First-principles data

crystal	case	functional	DOS within ~0.2 eV of E_F [states/eV per atom]
Au	(111) film, about 12 Å thick	DFT-PBEsol	0.303